an O vacancy near the interface of amorphous SiO2 on amorphous InGaZnO4 (0.7 Å into the amorphous InGaZnO4 from interface 2, at a site bonded to 1 In + 1 Si + 1 Zn) was studied in HSE06 (remark: one site in one model; one charge is only metastable; the glass itself may hold the carrier; a lower structure may be missing; this method missed its lab check), where its vertical level above valence band of amorphous InGaZnO4 (charge +1 to +2) equals 2.04 eV, its relaxation energy after the vertical transition (charge +1 to +2) equals 1.42 eV and its mass-weighted displacement ΔQ between the charge states (+2/+1) equals 5.6 amu^½ Å.

vacant O site near the boundary between non-crystalline HfO2 and non-crystalline InGaZnO4 (mixed Ga/In/Zn coordination (1/2/1), 6.4 Å inside a-InGaZnO4 from interface 1) was studied in HSE06 (remark: one site in one model; a metastable level; the glass itself may hold the carrier; this method missed its lab check; includes rebonding), where its vertical level above valence band of amorphous InGaZnO4 (charge +1 to 0) equals 3.09 eV, its relaxation energy after the vertical transition (charge +1 to 0) equals 1.12 eV, its vertical level above valence band of amorphous InGaZnO4 (charge 0 to +1) equals 0.56 eV, its relaxation energy after the vertical transition (charge 0 to +1) equals 1.41 eV and its mass-weighted displacement ΔQ between the charge states (+1/0) equals 11.6 amu^½ Å.

interstitial O atom in the vicinity of the a-Al2O3/a-InGaZnO4 interface (5.3 Å into the amorphous InGaZnO4 from interface 2, bonded to 1 Ga + 1 O + 1 Zn at charge +2, bonded to 1 Ga + 2 In at charge -2) was studied in HSE06 (remark: one site in one model; this method missed its lab check; includes rebonding), where its vertical level above valence band of amorphous InGaZnO4 (charge +1 to 0) equals 3.12 eV, its relaxation energy after the vertical transition (charge +1 to 0) equals 1.70 eV, its vertical level above valence band of amorphous InGaZnO4 (charge 0 to +1) equals 0.26 eV, its relaxation energy after the vertical transition (charge 0 to +1) equals 1.16 eV and its mass-weighted displacement ΔQ between the charge states (+1/0) equals 5.2 amu^½ Å.